Calculated properties

r²SCAN+rVV10 predicts that an isolated TiO2(101) slab of 6 cation layers cleaved from bulk anatase (I41/amd) (bare 2×1 supercell of 39 Å² with 1 Y substituting for Ti and 1 interstitial H, dopants at mid-film) (remark: not checked against measurements) has a solution energy (taking up bixbyite Y2O3 and H2O and giving off rutile TiO2) of 0.583 eV per Y and a magnitude of the change on doping in the vacuum-level step of 0.14 eV.
r2SCAN meta-GGA predicts that diffusion of interstitial He in titanium disilicide in #63 (highest saddle point on the [001] migration path, He adjacent to 2 Ti and 4 Si) (remark: rough, from a coarse k-mesh) has a relaxation volume of 9.9 Å³.
RPBE//rev-vdW-DF2 gives CHCHCHCHCCH(ads) → CHCHCH(ads) + CHCCH(ads) on mixed-terminated (Hf/N) HfN(100) (remark: not checked against measurements) a reaction energy (each species adsorbed separately) of 0.25 eV.
RPBE//r²SCAN+rVV10 predicts that a neutral Sb atom on Si's site in clean As-terminated Si(001)-(2×1) (2.36 nm² surface cell) (remark: r2SCAN+rVV10 missed its lab check; includes a rearrangement of the surface) has a segregation energy from the ninth atomic layer to the third atomic layer (under a dimer row) (negative if favourable) of 0.22 eV.